DFT results

Within HSE06+D3(BJ), the zirconium telluride ZrTe2 (R-3m, #166) (+0.5% equibiaxial strain in (0001)) is found to have a lowest optical phonon at the zone centre (negative if imaginary) of 105.3 cm⁻¹. the lanthanum cobalt lead silicide La2Co2PbSi (P4mm, #99) was studied in PBEsol+SOC, where its magnetic moment equals 0.29 μB per atom. Within GFN1-xTB (tight binding), 3R-MoSe2 (R3m) (+2.4% biaxial strain in the (0001) plane) (remark: doubtful: it relaxed to a cell whose proportions differ from the given one's by over 8%) is found to have an energy relative to the unstrained cell of 11.00 meV/atom and a mean in-plane stress, positive in tension of 3.497 GPa. MgGeSe2 (P6_3mc, #186) was studied in LDA, where its hole mass (harmonic mean over directions) equals 0.715 m_e. Within PBEsol+D3(BJ), Mg2Si (Fm-3m) (-1.5% biaxial strain in the (110) plane) is found to have an energy relative to the unstrained cell of 4.261 meV/atom and a mean in-plane stress, positive in tension of -2.262 GPa. Within HSE06, SrCa2O3 (P-3m1) (at 6 GPa) is found to have a calculated smallest direct gap of 5.234 eV. the rhenium boride ReB3 (R-3m, #166) was studied in SG4, where its density of states within about 0.2 eV of the Fermi level equals 0.329 states/eV per atom. Within SevenNet-0 (machine-learned potential), HfV2PtS8 (C2/m) (on the lattice of HfSn2PtS8) is found to have a lowest optical phonon at the zone centre (negative if imaginary) of -86.09 cm⁻¹. VB2F8 (C2/m, #12) was studied in r2SCAN+D3(BJ), where its volume equals 11.8 Å³ per atom. Mg7HgO8 (Pmmm) was studied in PBEsol, where its elastic Debye temperature equals 624.6 K. ZrNbMo2N4 (Pmm2) was studied in PET-OMat-S (machine-learned potential), where its shear modulus (Hill average) equals 162.9 GPa, its Young's modulus (Hill average) equals 415.2 GPa, its Poisson's ratio (Hill average) equals 0.274, its longitudinal speed of sound in a polycrystal equals 7.897 km/s, its transverse speed of sound in a polycrystal equals 4.406 km/s and its elastic Debye temperature equals 663.1 K. TaNb2N5 (Cmc21) was studied in PBE0+SOC, where its energy of mixing from Ta3N5 and Nb3N5 in the Cmcm structure equals 2.804 meV/atom. Au4SnGe3As4 (P1) was studied in PBEsol, where its formation energy equals -0.07 eV per atom. Within optB88-vdW, CaZn3SSe3 (P3m1) is found to have a hole mass (harmonic mean over directions) of 0.569 m_e. SrCaZrPbO6 (R3) (-0.8% uniaxial strain along [1-100]) was studied in evGW0@PBEsol, where its calculated band gap equals 3.88 eV. Within PBEsol, the vanadium nickel silicide VNi2Si2 (P4/mbm, #127) is found to have a formation energy of -0.51 eV per atom. Within r²SCAN, the titanium platinum gallium antimonide Ti2Pt2GaSb (I-42d, #122) is found to have a lattice constant a of 6.087 Å, a lattice constant c of 12.15 Å, a density of 9.995 g/cm³ and a mean distance to the nearest neighbour of 2.585 Å. Within r²SCAN, Zr3Co4Ge4 (Immm) (-1.6% biaxial strain in the (001) plane) is found to have a density of states within about 0.4 eV of the Fermi level of 0.648 states/eV per atom, an energy relative to the unstrained cell of 8.493 meV/atom and a mean in-plane stress, positive in tension of -6.041 GPa. MgSc2O (R3m) was studied in MACE-MPA-0 (machine-learned potential), where its elastic constant C44 equals 19.41 GPa, its Poisson's ratio (Hill average) equals 0.314, its longitudinal speed of sound in a polycrystal equals 6.366 km/s, its transverse speed of sound in a polycrystal equals 3.312 km/s and its elastic Debye temperature equals 427.0 K. Be2Zn3S4Se (I-4m2, #119) was studied in AM05, where its formation energy equals -0.78 eV per atom. LaBiRuAlO6 (R3) (at 12 GPa) was studied in PBEsol+DMFT, where its calculated band gap equals 0.68 eV. the strontium hafnium oxide Sr2HfO4 (Pbam, #55) (-3% equibiaxial strain in (001)) was studied in WC, where its calculated smallest direct gap equals 3.369 eV. HfNb3CN2 (Imm2, #44) was studied in r²SCAN, where its density of states within about 0.2 eV of the Fermi level equals 0.422 states/eV per atom. Within PET-OMat-S (machine-learned potential), the calcium cadmium zinc telluride CaCd2Zn2Te5 (Imm2, #44) is found to have a volume of 35.0 Å³ per atom.